Formula, Symmetry, Method, Volume [Å³/atom]
intermetallic Ba2Ca4Sr3Mg3, C2/m, SG4, 41.7